Simulation summary

Formula	Case	Theory	Remark	Result
Si(100)-(2×1), with one Cl on each dimer atom	surface Si atom (bonded to Cl and 2 Si, and to O of the adsorbate; 1.9 Å below the adsorbate-free surface's top heavy atom) beside reacted acetone (inserted into a surface Si-Si bond), coverage 0.85 per nm²	PBEsol ΔSCF on r²SCAN+rVV10 geometries	other products may be lower	Si 2p3/2 core ionization energy (relative to the vacuum level of the surface with no adsorbate, calibrated using one experimental peak) 106.35 eV; XPS chemical shift of Si 2p3/2 from the substrate component 1.34 eV
an O vacancy holding two H in amorphous In-Ga-Zn oxide (In:Ga:Zn = 5:1:6)	Fermi level at the conduction band minimum, against ½O2 and ½H2	hybrid DFT (HSE06)	a learned potential made the glass; not checked against measurements	standard deviation of the defect formation energy across sites (q = +2) 0.53 eV
reaction Hf(N(CH3)2)2(NH2)* → Hf(HN(CH3)2)(N(CH3)2)(NH)* on Hf/N-terminated HfN(100)	-	rev-vdW-DF2	the program warned about an electronic state	length of the breaking N-H bond in the transition state 1.33 angstrom; N-H bond length in the transition state (forming bond) 1.36 angstrom; transition-state imaginary-mode wavenumber with immobile slab atoms, sign dropped 1379 1/cm; Q_ads^TS (Bader, net) -0.53 e; ZPVE correction to the forward barrier height -0.16 eV
the reaction Al(C2H5)2Br* → Al(C2H5)2* + Br* on Al/Sc-terminated Al3Sc(111)	-	optB88-vdW//rev-vdW-DF2	the same calculation in rev-vdW-DF2 missed its lab check; an earlier saddle may be higher; no saddle was found on the path; the top lies below the separated reactants or products	maximum energy along the proposed reaction path, relative to the adsorbed reactant -0.01 eV; maximum energy along the proposed reaction path, relative to the gas-phase reactant -1.81 eV